InGaP2 [P3m1] was studied in DFT-PBEsol, where its hole mass (harmonic mean over directions) equals 0.190 m_e, its shear modulus (Hill average) equals 39.37 GPa, its Young's modulus (Hill average) equals 100.1 GPa, its elastic constant C11 equals 126.9 GPa and its elastic constant C12 equals 48.45 GPa.
hexagonal VB2 was studied in DFT-PBEsol, where its elastic constant C33 equals 519.0 GPa, its elastic constant C44 equals 245.4 GPa, its highest zone-centre vibration of the computed cell equals 952.6 cm⁻¹, its Poisson's ratio (Hill average) equals 0.164, its longitudinal speed of sound in a polycrystal equals 11.10 km/s and its transverse speed of sound in a polycrystal equals 7.032 km/s.